According to r2SCAN+rVV10, the band of the antisymmetric deformation of CH3 bonded to two Rh (the higher in wavenumber of 2 such; one mode per cell) at the reacting site before the step Me* + H* → CH4 (earlier: CH4 dissociates at a bond to H) on clean Rh(111) surface (cell covering 1.0 square nanometres) (remark: such values missed their lab check in r2SCAN+rVV10) has a harmonic frequency of 1445 cm-1 and a harmonic frequency with H replaced by D of 1044 cm-1.
According to HSE06 on r2SCAN geometries, As-doped InGaZnO4 (R3m, 11.1% of Zn sites substituted, 1.4×10²¹ cm⁻³) (crystal whose Ga and Zn sit in distinct layers, charge-neutral dopants in a periodic supercell, lattice of the undoped host from r2SCAN, local symmetry 1, spin-orbit omitted) (remark: not checked against measurements; another form is close in energy, and other methods may prefer it; the valence band edge is ill-defined) has a computed centroid of the second-lowest in-gap impurity band, measured from the valence band maximum of 1.16 eV, a computed minimum energy of the second-lowest defect band within the gap, measured from the valence-band edge of 0.96 eV, a computed E_top of the second-lowest in-gap impurity band − E_VBM of 1.21 eV, an electron occupancy of the next-to-lowest impurity band in the gap of 100 %, an As projection of the second impurity band up from the bottom of the gap of 22 % and an As neighbor projection of the second-lowest in-gap impurity band of 59 %.
At the ωB97M-V/SMD//B3LYP-D4 level, the aqueous cleavage of the Si-N bond of Si(OSi(OH)3)(OH)2-NHSiH3 (a cluster model of nitride with silica on it) by water (helped by NH3) (3 further explicit waters, etchant at 1 mol/L, associative path) (remark: this method missed its lab check; in ωB97M-V/SMD it lies below a neighboring minimum, so is no barrier from that side) shows a G_rel of the 3rd TS (Si-N bond-breaking step, T = 25 °C, zero at isolated reactants) of 18.9 kJ/mol.
At the ωB97M-V/SMD//B3LYP-D4 with no outer waters level, the aqueous conversion of [Hf(C9H6NO)(OH)5]²⁻ (pentagonal bipyramidal, singlet, ligand bound by 1 phenolic O and 1 ring N) to [Hf(C9H6NO)(OH)5]²⁻ (octahedral, singlet, ligand bound by 1 phenolic O) (ligand, in any protonation state: 8-hydroxyquinolinate) (remark: not checked against measurements) shows a Gibbs energy change under standard-state conditions at 25 °C of -1.1 kJ/mol.
According to r2SCAN, diamond (Fd-3m structure) in which bismuth substitutes for 1.56% of the carbon atoms (2.8×10²¹ impurities per cubic centimeter) (regularly spaced neutral dopants, constrained to the pristine r2SCAN cell, no SO coupling) (remark: not checked against measurements; its carriers are neither clearly free nor bound) has a doping-induced valence band edge shift (aligned at the host cores) of 0.307 eV, a spectral weight PKm(k) of the valence band edge state of 75 %, an atom-projected weight of Bi at the valence band edge EV of 9.8 %, a change in CBM energy due to doping, with the host atom cores as reference of -0.208 eV, a CBM spectral weight of 86 % and a proportion of the CBM wavefunction residing on Bi of 11 %.
According to harmonic transition-state theory on rev-vdW-DF2, the reaction Mo(CH2CHCH2)Cp(CO)2* → Mo(CH2CHCH2)(CO)2* + (Cp)* on Mo(321) precovered with 6.6 CO per nm² (1.67 nm² of surface per periodic cell) (remark: this method missed its lab check on clean surfaces' barriers; an adsorbate's ring lies on the surface, and has nearly left its metal; the barrier may be far too high, as the path may not begin at the reactant's lowest pose; the path may rise further; only an estimate, as no saddle converged; may be too fast, as any rise to the separated fragments isn't counted) has a base-10 logarithm of the forward reaction rate constant in s⁻¹ at 200 °C of -19.1, a base-10 logarithm of the forward reaction rate constant in s⁻¹ at 300 °C of -13.2 and a base-10 logarithm of the forward reaction rate constant in s⁻¹ at 400 °C of -9.1.
At the G0W0 from r2SCAN + r2SCAN relaxation energies level, the point defect K_Ge in zinc blende GeSi (remark: not converged with the cell's size; a charge may not be stable; not checked against measurements) shows a (0/+) thermodynamic transition level above the valence band edge of 0.12 eV.
At the RPBE ΔSCF on r2SCAN+rVV10 geometries level, a C atom (bonded to 2 H, O and C; one of 4 alike) of intact adsorbed Si(OEt)4 on clean c-TaN(100) with a distorted structure (adsorption density 0.65 nm⁻²) (remark: its lab check passed, but had no case like this; the thin slab distorts; the surface is metastable, as it has a lower form; the slab is probably too thin, so it may be 0.4 eV off; the hole is probably overscreened in this small cell) shows a C 1s binding energy (referenced to the Fermi level, calibrated to one measured line) of 287.33 eV.